DFT results

Formula; Space group; Case; Theory; Remark; Result; measured
Al4P3As; P3m1; Sb substituting for As, 1 in 4; B3LYP; -; "theoretical widest DOS gap near the Fermi level EF 2.493 eV; theoretical energy gap between occupied and unoccupied states 2.493 eV"; -
beta-KP2BiSe6; -; -; hybrid DFT (HSE06); -; "theoretical widest DOS gap near the Fermi level EF 2.655 eV; theoretical energy gap between occupied and unoccupied states 2.655 eV"; -
Ba5Bi2OSe; P4/mmm, #123; point defect Br_Se, 1/4 substitution; hybrid DFT (HSE06); -; "theoretical widest DOS gap near the Fermi level EF 0.955 eV; theoretical energy gap between occupied and unoccupied states 0.000 eV"; -
zinc-blende CdTe; F-43m, #216; point defect Sr_Cd, 1/16 substitution; PBEsol+SOC; -; "theoretical widest DOS gap near the Fermi level EF 0.480 eV; theoretical energy gap between occupied and unoccupied states 0.480 eV"; undoped CdTe (F-43m): band gap = 1.44 eV (298 K)
CdHg2ZnS4; R3m; -; GW (G0W0 from HSE06); -; "theoretical widest DOS gap near the Fermi level EF 1.236 eV; theoretical energy gap between occupied and unoccupied states 1.236 eV"; -
SrHOI; C2/m, #12; point defect La_Sr, 1/8 substitution; DFT (PBEsol); doubtful: the moment doesn't fit the electron count, so bands are partly filled on this k-mesh; "theoretical widest DOS gap near the Fermi level EF 3.772 eV; theoretical energy gap between occupied and unoccupied states 0.000 eV"; -
MgZn4O5; Immm, #71; -; hybrid DFT (HSE06); -; "theoretical widest DOS gap near the Fermi level EF 3.111 eV; theoretical energy gap between occupied and unoccupied states 3.111 eV"; Zn0.8Mg0.2O (alloy, wurtzite, P63mc): optical gap = 3.75 eV (film, 300 K, nominal composition, Mg fraction 0.1725 by EDX, Tauc plot of absorption)
KAuCl4; P2_1/c, #14; -; DSH; doubtful; theoretical widest DOS gap near the Fermi level EF 4.238 eV; -